## monoclinic zirconium oxide, niobium incorporated on the zirconium sublattice
r2SCAN with HSE06 band edges results
remark: such peaks were too low in GaN; this method missed its lab check on levels
E_em (radiative h⁺ capture, initial charge 0): 3.12 eV

## Ag(100) substrate with a pseudomorphic Pd coating
r2SCAN+rVV10 results
remark: this method missed its lab check on wetting
energy released per atom on forming the first monolayer from free gas-phase atoms (positive if exothermic): 4.15 eV
ΔE_bury per atom (first ML beneath one substrate layer): -0.46 eV

## Ce-doped polar orthorhombic HfO2 (Pca2₁) with Ce on 12.5% of cation sites, (001) film at +2% biaxial strain, one quasi-random Hf28Ce4O64 cell, single domain, axis 1 the long one and 3 along the polarization as counted from fluorite
r2SCAN+rVV10 results
remark: not checked against measurements
d33,f along the film normal: -6.66 pm/V

## silicon nitride wet-etch step in which two HF molecules cleave the Si-N bond of the model cluster Si(OH)3-NHSiH3 in water, 3 further explicit waters, etchant at 1 mol/L, its parts already together, associative path
B3LYP-D4/C-PCM results
remark: this method missed its lab check; ωB97M-V's Si-N barriers are far below those from measured etch rates
Gibbs free energy increase at 25 °C between the two points that define the ωB97M-V barrier: 38.7 kJ mol⁻¹

## loss of H⁻ from MoHF on gas-phase electron attachment to leave neutral MoF
r2SCAN-D4//ωB97X-D3(BJ) results
remark: not checked against measurements
thermodynamic threshold energy at 0 K: 1.85 eV

## gas-phase reaction V(NtBu)(NEt2)3 → V(NtBu)(NEt2)2 + NEt2
PBE0-D3(BJ) results
remark: not checked against measurements
DH_298 (bond dissociation enthalpy): 265.6 kJ mol⁻¹
entropy of reaction at 298 K and 1 bar: 230 J/(mol K)

## aqueous Si–N bond cleavage in Si(NH2)3-NHSiH3 (Si3N4 cluster model) by H2O with the assistance of H3PO4, 3 further explicit waters, etchant at 1 mol/L, associative path
LC-ωPBE-D3(BJ)/SMD//B3LYP-D4 results
remark: this method missed its lab check; in ωB97M-V/SMD it lies below a neighboring minimum, so is no barrier from that side
free energy of the hydrogen-transfer transition state TS2 with respect to the isolated reactants at 25 °C: -13.7 kJ mol⁻¹
free energy at 25 °C of the third activated complex (3 hydrogen transfers) with the separated reactants taken as zero: -19.7 kJ mol⁻¹
G(TS4) − G(separated reactants) for H transfer at 25 °C: -55.2 kJ mol⁻¹

## individual ruthenium atom adsorbed on the (0001) surface of titanium under an equibiaxial compressive strain of 3%
PBEsol results
remark: probably depends on the cell's size; the clean slab's structure differs between functionals
shortest distance to an Ti atom at the transition state of the lowest-barrier hop: 2.23 angstrom
transition-state height above the clean surface's topmost atom, for the lowest-barrier hop: 1.24 angstrom
absolute value of the Hirshfeld-projected spin moment on the adatom, easiest-hop TS: 0.00 μ_B

## aqueous equilibrium [TiO(H2O)5]²⁺ + Cl⁻ + H⁺ ⇌ [TiCl(OH)(H2O)4]²⁺ + H2O
DLPNO-CCSD(T)/CBS//B3LYP-D4 plus ωB97M-V/SMD solvation with no outer waters and a literature proton hydration energy results
remark: not checked against measurements, and ωB97M-V/SMD's mean absolute error on binding constants is 8.1 log units
log10(K_eq) at T = 25 °C: -7.0

## Si in Fd-3m, interstitial K at the Lomer edge dislocation, Burgers vector 1/2⟨110⟩, line along ⟨110⟩, glide plane (001), core structure: 5/7 ring, one defect per 15.4 Å of line
r2SCAN results
remark: the crystal between the cell's cores is strongly sheared
shortest interatomic distance from K in the bulk crystal (charge state +1): 2.59 angstrom
Löwdin charge of K in the bulk, charge state +1: 0.85 e

## amorphous 2:1:1 indium-gallium-zinc oxide, O atom (bonded to 3 In and 1 Ga; 2.97 Å from the defect) at interstitial H (charge -1; as H on metal; nearest metals Ga at 1.9 Å, In at 2.0 Å, Zn at 2.5 Å, In at 3.0 Å and In at 3.1 Å)
HSE06 on r2SCAN geometries results
remark: such values missed their lab check; a learned potential made the glass; usually not the lowest form at this charge
NQCC C_Q for ¹⁷O: 3.51 MHz

## GeCl4 adsorbed on α-quartz SiO2(0001) with 9.7 geminal silanols per nm², coverage 0.70 per nm², intact
r2SCAN+rVV10 results
min. nonbonded d(Ge···O), Ge in adsorbate, O in surface: 3.18 angstrom
largest change in Ge-Cl bond length on adsorption: 0.009 angstrom

## (V, N)-codoped Pbcn Hf0.5Zr0.5O2 with 6.25% of the cations replaced by V and 3.12% of the anions by N, stress-free, one quasi-random Hf15Zr15V2O62N2 cell
PBEsol results
remark: not checked against measurements
energy relative to the polar orthorhombic Pca2_1 phase: 59.5 meV per formula unit

## [Ni(C4H5NO4)(H2O)3](aq), octahedral, triplet, ligand bound by 1 amine N and 2 carboxyl O; ligand, in any protonation state: iminodiacetate
B3LYP-D4/C-PCM with no outer waters results
Ni–O(carboxyl) bond length: 2.044 angstrom
r(Ni–N_amine): 2.091 angstrom
shortest Ni–O_w bond distance: 2.119 angstrom
longest Ni–water bond distance: 2.128 angstrom

## C15 HfNi2 in Fd-3m, cubic, r2SCAN structure
r2SCAN + Boltzmann transport with a constant relaxation time results
remark: this method missed its lab check on Hall coefficients for a constant mean free path; the mean Hall coefficient's sign depends on the scattering that is assumed
ordinary Hall coefficient for ω_cτ ≪ 1 at 295 K (R_H < 0 for electrons): 5.00 ×10⁻¹⁰ m³/C

## a-InZnO (In:Zn = 1:3), O atom (bonded to 3 In and 1 Zn; 2.91 Å from the defect) at an O vacancy holding two H (charge 0; as two H on metals; the missing O was bonded to 1 In and 3 Zn; nearest metals Zn at 1.9 Å, Zn at 2.1 Å, Zn at 2.2 Å, In at 2.3 Å and Zn at 3.0 Å)
HSE06 on r2SCAN geometries results
remark: such values missed their lab check; a learned potential made the glass
NQCC C_Q for ¹⁷O: -2.09 MHz